Simulation summary

[WC] SbGaSeTe2 [R3m], at 4 GPa: DOS within ~0.2 eV of EF = 0.201 states/eV per atom